| Crystal | Symmetry | Case | Functional | Peak displacement of the struck atom (6.91 eV recoil) [Å] | Peak displacement of the struck atom (9.95 eV recoil) [Å] | Peak displacement of the struck atom (11.9 eV recoil) [Å] | Peak displacement of the struck atom (14.3 eV recoil) [Å] | Peak displacement of the struck atom (15.7 eV recoil) [Å] | Peak displacement of the struck atom (17.2 eV recoil) [Å] |
|---|---|---|---|---|---|---|---|---|---|
| Si | Fd-3m | recoiling Si atom, bonded to 4 Si, 144-atom cell at 0 K, kicked about 3° off [100], 52° from pointing at a bonded neighbour, on a line that passes 1.9 Å from the Si atom 1.4 Å ahead | r2SCAN molecular dynamics | 1.43 | 2.72 | 3.19 | 3.59 | 3.89 | 5.56 |